Computed values

- Ru (ruthenium metal) [Fm$\bar{3}$m, no. 225], in hydrostatic tension: r2SCAN meta-GGA (remark: run without spin, though a magnetic state lies lower at the highest stress; past the first instability in r2SCAN) strain energy (at 4% mean linear strain) 172.3 meV/atom, strain energy (at 6% mean linear strain) 361.3 meV/atom, strain energy (at 8% mean linear strain) 598.3 meV/atom, strain energy (at 10% mean linear strain) 871.1 meV/atom, strain energy (at 12% mean linear strain) 1169.3 meV/atom, strain energy (at 14% mean linear strain) 1484.9 meV/atom
- intermetallic CuPd [Pm$\bar{3}$m, no. 221], in shear on (110) along [1-11], other stresses relaxed: r2SCAN meta-GGA (remark: past the first instability in r2SCAN) strain energy (at 12.2% shear strain) 10.4 meV/atom, strain energy (at 14% shear strain) 11.9 meV/atom
- AlAs [F-43m], in shear on (001) along [100], other stresses relaxed: r2SCAN meta-GGA strain energy (at 1.4% shear strain) 0.8 meV/atom, strain energy (at 3.5% shear strain) 5.1 meV/atom, strain energy (at 7% shear strain) 20.4 meV/atom, strain energy (at 10.5% shear strain) 45.7 meV/atom, strain energy (at 14% shear strain) 81.0 meV/atom, strain energy (at 17.5% shear strain) 126.1 meV/atom
- RuO$_2$ (ruthenium(IV) oxide) [P4$_2$/mnm, no. 136], rutile-type structure, in shear on (010) along [001], other stresses relaxed: r2SCAN meta-GGA (remark: run without spin, though a magnetic state lies lower at the highest stress; past the first instability in r2SCAN) strain energy (at 26.2% shear strain) 262.4 meV/atom, strain energy (at 27.1% shear strain) 281.4 meV/atom
- NbSi2 [P6222], C40 structure, in tension along [10-10], other stresses relaxed: r2SCAN meta-GGA strain energy (at 15% tensile strain) 224.4 meV/atom, strain energy (at 17.5% tensile strain) 280.3 meV/atom, strain energy (at 20% tensile strain) 330.9 meV/atom
- TaAl$_3$ (tantalum trialuminide) [I4/mmm, no. 139], D022 structure, in tension along [111], other stresses relaxed: r2SCAN meta-GGA (remark: past the first instability in r2SCAN) strain energy (at 30% tensile strain) 514.0 meV/atom
- InAs [F-43m], in uniaxial strain normal to (110), lateral lattice held: r2SCAN meta-GGA strain energy (at 18% tensile strain) 210.8 meV/atom, strain energy (at 21% tensile strain) 269.2 meV/atom, strain energy (at 24% tensile strain) 329.2 meV/atom, strain energy (at 27% tensile strain) 389.7 meV/atom, strain energy (at 30% tensile strain) 449.4 meV/atom
- VAl3 [I4/mmm], D022 structure, in shear on (001) along [010], other stresses relaxed: r2SCAN meta-GGA strain energy (at 1.4% shear strain) 1.0 meV/atom, strain energy (at 3.5% shear strain) 6.4 meV/atom, strain energy (at 7% shear strain) 25.1 meV/atom, strain energy (at 10.5% shear strain) 55.3 meV/atom, strain energy (at 14% shear strain) 95.4 meV/atom, strain energy (at 17.5% shear strain) 143.8 meV/atom
- GaN (gallium(III) nitride) [P6$_3$mc, no. 186], ordered Sc-for-Ga substitution (1 per 8 Ga sites), wurtzite structure, neutral Ga7ScN8 cell of symmetry P3m1, in tension along [0001], other stresses relaxed: r2SCAN meta-GGA strain energy (at 12.9% tensile strain) 159.2 meV/atom, strain energy (at 13.3% tensile strain) 167.6 meV/atom, strain energy (at 15% tensile strain) 203.5 meV/atom
- Ag3Sn [Pmmn], D0a structure, axes b < c < a, in tension along [001], other stresses relaxed: r2SCAN meta-GGA (remark: past the first instability in r2SCAN) strain energy (at 17.5% tensile strain) 64.3 meV/atom, strain energy (at 20% tensile strain) 77.2 meV/atom, strain energy (at 22.5% tensile strain) 90.0 meV/atom, strain energy (at 25% tensile strain) 102.6 meV/atom, strain energy (at 27.5% tensile strain) 114.7 meV/atom
- ZnS (zinc sulphide) [F$\bar{4}$3m, no. 216], in tension along [100], other stresses relaxed: r2SCAN meta-GGA strain energy (at 1% tensile strain) 0.4 meV/atom, strain energy (at 2.5% tensile strain) 2.5 meV/atom, strain energy (at 5% tensile strain) 9.9 meV/atom, strain energy (at 7.5% tensile strain) 22.5 meV/atom, strain energy (at 10% tensile strain) 40.5 meV/atom, strain energy (at 12.5% tensile strain) 64.1 meV/atom
- La$_2$O$_3$ (lanthana) [P$\bar{3}$m1, no. 164], A-type structure, in tension along [2-1-10], other stresses relaxed: r2SCAN meta-GGA (remark: past the first instability in r2SCAN) strain energy (at 22.5% tensile strain) 181.7 meV/atom, strain energy (at 25% tensile strain) 217.3 meV/atom, strain energy (at 27.5% tensile strain) 252.6 meV/atom
- NiAl (nickel monoaluminide) [Pm$\bar{3}$m, no. 221], in shear on (110) along [1-10], other stresses relaxed: r2SCAN meta-GGA strain energy (at 21% shear strain) 54.2 meV/atom, strain energy (at 24.5% shear strain) 71.2 meV/atom, strain energy (at 28% shear strain) 90.2 meV/atom, strain energy (at 31.5% shear strain) 111.9 meV/atom, strain energy (at 35% shear strain) 136.4 meV/atom, strain energy (at 38.5% shear strain) 166.0 meV/atom
- TiO$_2$ (titania) [I4$_1$/amd, no. 141], anatase structure, in tension along [100], other stresses relaxed: r2SCAN meta-GGA (remark: past the first instability in r2SCAN) strain energy (at 20% tensile strain) 230.5 meV/atom, strain energy (at 22.5% tensile strain) 273.0 meV/atom, strain energy (at 25% tensile strain) 315.4 meV/atom, strain energy (at 27.5% tensile strain) 357.2 meV/atom
- TiN (titanium mononitride) [Fm$\bar{3}$m, no. 225], ordered Co-for-Ti substitution (1 per 8 Ti sites), neutral Ti7CoN8 cell of symmetry Fm-3m, in tension along [100], other stresses relaxed: r2SCAN meta-GGA strain energy (at 1% tensile strain) 1.4 meV/atom, strain energy (at 2.5% tensile strain) 8.4 meV/atom, strain energy (at 5% tensile strain) 30.4 meV/atom, strain energy (at 7.5% tensile strain) 62.4 meV/atom, strain energy (at 10% tensile strain) 101.4 meV/atom, strain energy (at 12.5% tensile strain) 144.6 meV/atom
- W (tungsten) [Im$\bar{3}$m, no. 229], ordered Si-for-W substitution (1 per 16 W sites), neutral W15Si cell of symmetry Pm-3m, in tension along [100], other stresses relaxed: r2SCAN meta-GGA strain energy (at 14% tensile strain) 237.2 meV/atom, strain energy (at 15% tensile strain) 259.8 meV/atom, strain energy (at 16.2% tensile strain) 288.7 meV/atom, strain energy (at 17.5% tensile strain) 316.6 meV/atom
- NbN (niobium mononitride) [Fm$\bar{3}$m, no. 225], in uniaxial strain normal to (110), lateral lattice held: r2SCAN meta-GGA (remark: in r2SCAN the structure is unstable, or nearly so, even before it's strained) strain energy (at 36% tensile strain) 867.5 meV/atom, strain energy (at 39% tensile strain) 967.6 meV/atom, strain energy (at 42% tensile strain) 1067.5 meV/atom, strain energy (at 45% tensile strain) 1166.3 meV/atom, strain energy (at 48% tensile strain) 1263.6 meV/atom
- PtSi (platinum silicide) [Pnma, no. 62], MnP-type structure, axes b < a < c, in shear on (010) along [100], other stresses relaxed: r2SCAN meta-GGA (remark: in r2SCAN the structure is unstable, or nearly so, even before it's strained) strain energy (at 1.4% shear strain) 0.5 meV/atom, strain energy (at 3.5% shear strain) 3.0 meV/atom, strain energy (at 7% shear strain) 11.4 meV/atom, strain energy (at 10.5% shear strain) 23.6 meV/atom, strain energy (at 14% shear strain) 38.0 meV/atom, strain energy (at 17.5% shear strain) 53.7 meV/atom
- Co [P63/mmc], in biaxial tension in (10-10), equal strains in the plane, free along its normal: DFT (PBEsol) (remark: past the first instability in PBEsol) strain energy (at 8% biaxial strain) 143.6 meV/atom, strain energy (at 10% biaxial strain) 207.5 meV/atom, strain energy (at 11.4% biaxial strain) 255.0 meV/atom, strain energy (at 12% biaxial strain) 273.7 meV/atom, strain energy (at 13% biaxial strain) 306.6 meV/atom, strain energy (at 14% biaxial strain) 339.7 meV/atom
- SrF$_2$ (strontium fluoride) [Fm$\bar{3}$m, no. 225], fluorite-type structure, in shear on (111) along [11-2], other stresses relaxed: r2SCAN meta-GGA (remark: past the first instability in r2SCAN) strain energy (at 24.5% shear strain) 113.1 meV/atom, strain energy (at 28% shear strain) 146.3 meV/atom, strain energy (at 31.5% shear strain) 179.4 meV/atom, strain energy (at 32.4% shear strain) 187.1 meV/atom, strain energy (at 33.2% shear strain) 192.6 meV/atom, strain energy (at 35% shear strain) 201.0 meV/atom
- Sn (tin) [I4$_1$/amd, no. 141], white-tin-type structure, in shear on (010) along [001], other stresses relaxed: r2SCAN meta-GGA strain energy (at 1.4% shear strain) 0.5 meV/atom, strain energy (at 3.5% shear strain) 2.9 meV/atom, strain energy (at 5.2% shear strain) 6.3 meV/atom, strain energy (at 6.1% shear strain) 8.3 meV/atom, strain energy (at 7% shear strain) 10.6 meV/atom, strain energy (at 7.4% shear strain) 11.7 meV/atom
- IrAl3 [P63/mmc], Na3As-type structure, in tension along [10-10], other stresses relaxed: r2SCAN meta-GGA strain energy (at 1% tensile strain) 0.6 meV/atom, strain energy (at 2.5% tensile strain) 4.0 meV/atom, strain energy (at 5% tensile strain) 15.2 meV/atom, strain energy (at 7.5% tensile strain) 30.8 meV/atom, strain energy (at 10% tensile strain) 51.8 meV/atom, strain energy (at 12.5% tensile strain) 77.7 meV/atom
- ZrN [Fm-3m], in tension along [111], other stresses relaxed: r2SCAN meta-GGA (remark: past the first instability in r2SCAN) strain energy (at 35% tensile strain) 1254.1 meV/atom, strain energy (at 37.5% tensile strain) 1411.0 meV/atom, strain energy (at 40% tensile strain) 1571.4 meV/atom, strain energy (at 42.5% tensile strain) 1733.5 meV/atom, strain energy (at 45% tensile strain) 1895.7 meV/atom, strain energy (at 47.5% tensile strain) 2055.7 meV/atom
- Ti$_5$Si$_3$ (pentatitanium trisilicide) [P6$_3$/mcm, no. 193], Mn5Si3-type structure, in tension along [0001], other stresses relaxed: r2SCAN meta-GGA (remark: run without spin, though a magnetic state lies lower at the highest stress; past the first instability in r2SCAN) strain energy (at 10% tensile strain) 103.5 meV/atom, strain energy (at 12.5% tensile strain) 152.2 meV/atom, strain energy (at 15% tensile strain) 205.8 meV/atom, strain energy (at 17.5% tensile strain) 262.5 meV/atom, strain energy (at 20% tensile strain) 320.7 meV/atom, strain energy (at 22.5% tensile strain) 379.3 meV/atom
- CoAl (cobalt aluminide) [Pm$\bar{3}$m, no. 221], in biaxial tension in (110), equal strains in the plane, free along its normal: r2SCAN meta-GGA (remark: run without spin, though a magnetic state lies lower at the highest stress) strain energy (at 12% biaxial strain) 297.7 meV/atom, strain energy (at 13.1% biaxial strain) 340.9 meV/atom, strain energy (at 14% biaxial strain) 375.6 meV/atom, strain energy (at 15% biaxial strain) 413.9 meV/atom, strain energy (at 16% biaxial strain) 451.2 meV/atom
- CoSi$_2$ (cobalt disilicide) [Fm$\bar{3}$m, no. 225], fluorite-type structure, in shear on (111) along [11-2], other stresses relaxed: r2SCAN meta-GGA strain energy (at 1.4% shear strain) 0.5 meV/atom, strain energy (at 3.5% shear strain) 3.1 meV/atom, strain energy (at 7% shear strain) 13.2 meV/atom, strain energy (at 10.5% shear strain) 31.3 meV/atom, strain energy (at 14% shear strain) 57.9 meV/atom, strain energy (at 17.5% shear strain) 93.3 meV/atom
- NaCl (table salt) [Fm$\bar{3}$m, no. 225], in tension along [111], other stresses relaxed: r2SCAN meta-GGA (remark: past the first instability in r2SCAN) strain energy (at 22.5% tensile strain) 124.0 meV/atom, strain energy (at 25% tensile strain) 151.8 meV/atom, strain energy (at 27.5% tensile strain) 181.8 meV/atom, strain energy (at 30% tensile strain) 214.1 meV/atom, strain energy (at 32.5% tensile strain) 248.3 meV/atom, strain energy (at 35% tensile strain) 284.3 meV/atom
- titanium aluminum nitride (Ti$_2$AlN) [P6$_3$/mmc, no. 194], MAX-phase structure, in shear on (10-10) along [-12-10], other stresses relaxed: r2SCAN meta-GGA strain energy (at 1.4% shear strain) 1.1 meV/atom, strain energy (at 3.5% shear strain) 6.6 meV/atom, strain energy (at 7% shear strain) 26.0 meV/atom, strain energy (at 10.5% shear strain) 57.1 meV/atom, strain energy (at 14% shear strain) 98.4 meV/atom, strain energy (at 17.5% shear strain) 148.8 meV/atom
- BaZrO$_3$ (BZO) [Pm$\bar{3}$m, no. 221], cubic perovskite structure, in tension along [100], other stresses relaxed: r2SCAN meta-GGA (remark: past the first instability in r2SCAN) strain energy (at 5% tensile strain) 27.5 meV/atom, strain energy (at 7.5% tensile strain) 56.8 meV/atom, strain energy (at 10% tensile strain) 92.9 meV/atom, strain energy (at 12.5% tensile strain) 133.8 meV/atom, strain energy (at 15% tensile strain) 178.1 meV/atom, strain energy (at 17.5% tensile strain) 224.3 meV/atom
- RuSi (ruthenium monosilicide) [Pm$\bar{3}$m, no. 221], in tension along [210], other stresses relaxed: r2SCAN meta-GGA (remark: past the first instability in r2SCAN) strain energy (at 7.5% tensile strain) 59.6 meV/atom, strain energy (at 10% tensile strain) 101.3 meV/atom, strain energy (at 12.5% tensile strain) 148.9 meV/atom, strain energy (at 15% tensile strain) 199.6 meV/atom, strain energy (at 17.5% tensile strain) 251.4 meV/atom, strain energy (at 20% tensile strain) 303.6 meV/atom
- intermetallic CoSn [P6/mmm, no. 191], CoSn-type structure, in shear on (0001) along [-12-10], other stresses relaxed: r2SCAN meta-GGA (remark: run without spin, though a magnetic state lies lower at the highest stress) strain energy (at 21% shear strain) 157.4 meV/atom, strain energy (at 24.5% shear strain) 202.9 meV/atom, strain energy (at 28% shear strain) 249.4 meV/atom, strain energy (at 31.5% shear strain) 295.8 meV/atom, strain energy (at 35% shear strain) 340.6 meV/atom
- WS$_2$ (tungsten disulphide) [P6$_3$/mmc, no. 194], 2H polytype, in shear on (0001) along [1-100], other stresses relaxed: r²SCAN+rVV10 strain energy (at 5.7% shear strain) 2.4 meV/atom, strain energy (at 6.1% shear strain) 2.7 meV/atom, strain energy (at 7% shear strain) 3.2 meV/atom